Q: What does r²SCAN give for Li2SiP2 (#115)?
A: The density is 2.18 g/cm3, the E_coh is 3.40 eV/atom and the N(EF) is 0.15 per eV per atom.

Q: What does r²SCAN give for Sb2(AsO4)(PO4) (#2)?
A: The density is 4.51 g/cm3, the signed distance to the hull of all other phases (positive above) is 14 meV per atom and the E_coh is 4.54 eV/atom.

Task: estimate the r2SCAN+rVV10 result for Na3AlH6 (P21/c).
Answer: density 1.53 g/cm3, signed distance to the hull of all other phases (positive above) -12 meV per atom and E_coh 2.39 eV/atom
Measurements on it find a density of 1.455 g/cm³.

Task: estimate the r²SCAN result for Sr2HgMoO6 (C2/m).
Answer: density 6.70 g/cm3, signed distance to the hull of all other phases (positive above) 135 meV per atom and E_coh 4.94 eV/atom

Q: What does r²SCAN give for Cd(SCN)2 (#12)?
A: The density is 2.73 g/cm3, the signed distance to the hull of all other phases (positive above) is 291 meV per atom and the E_coh is 4.49 eV/atom.

Task: estimate the r²SCAN result for EuOsB4 (#65).
Answer: density 10.15 g/cm3, signed distance to the hull of all other phases (positive above) 56 meV per atom, E_coh 6.29 eV/atom and N(EF) 0.39 per eV per atom

Task: estimate the r2SCAN+rVV10 result for CaAs (#189).
Answer: density 3.67 g/cm3, signed distance to the hull of all other phases (positive above) -35 meV per atom and E_coh 3.93 eV/atom

Task: estimate the r²SCAN result for LaBeBO4 (I-4).
Answer: density 4.90 g/cm3, signed distance to the hull of all other phases (positive above) 127 meV per atom and E_coh 6.72 eV/atom

Q: What does r2SCAN+rVV10 give for CaPdIn4 (#63) (no spin)?
A: The density is 7.22 g/cm3, the E_coh is 3.41 eV/atom and the N(EF) is 0.318 per eV per atom.

Q: What does r²SCAN give for Li2RhN (#164)?
A: The density is 4.67 g/cm3, the signed distance to the hull of all other phases (positive above) is 34 meV per atom, the E_coh is 3.66 eV/atom and the N(EF) is 0.33 per eV per atom.

Task: estimate the r2SCAN+rVV10 result for Cs3Li2GeAs3 (#155).
Answer: density 4.17 g/cm3 and E_coh 2.70 eV/atom

Task: estimate the r2SCAN+rVV10 result for TlScTe2 (R-3m).
Answer: density 6.73 g/cm3, signed distance to the hull of all other phases (positive above) -50 meV per atom and E_coh 3.97 eV/atom